With DFT-r2SCAN, we obtain for Hf₃N₂ (hafnium nitride) (#167) a bulk modulus of 224 GPa.

With DFT-r2SCAN, we obtain for LaCu2Al9 (I41/amd) a quadrupole coupling size (Cu) of 3.32 MHz and a highest NQR line (Cu) of 1.68 MHz.

With r2SCAN+rVV10, we obtain for ordered RbI₀.₆₂₅Br₀.₃₇₅ (#166) a mean Bader basin volume (Rb) of 30.4 Å³, a mean Bader basin volume (I) of 63.0 Å³ and a mean Bader basin volume (Br) of 51.1 Å³.

With DFT-r2SCAN, we obtain for Y₂RuAg₂ intermetallic (#139) an absorption of a small sphere in water (400 to 700 nm) of 20 μm²/μm³ and an absorption of a small sphere in water (700 to 1350 nm) of 5.5 μm²/μm³.

Calculations on Ca₅PdAg₄ intermetallic (#123) with DFT-r2SCAN yield a volume of 24 Å³ per atom.

Calculations on Ag11In9 (P2/m) with DFT-r2SCAN yield a resistivity times mean free path along worst axis of 21.1 ×10⁻¹⁶ Ω m².

With r2SCAN+U, we obtain for K₃FeO₄ (potassium iron oxide) (#62) an electron density of states mass of 9.7 m_e, an effective density of conduction states at 300 K of 7.6e+20 per cm³, a distance to the next conduction band of its spin of 0.00 eV, a distance to the conduction bottom of the other spin of 1.22 eV, a hole mass of 2.9 m_e and a hole density of states mass of 2.9 m_e.

Calculations on Sc₂In₃UTe₆ (scandium indium uranium telluride) (#12) with r2SCAN+rVV10 yield a magnetic moment of 0.3 μB per atom.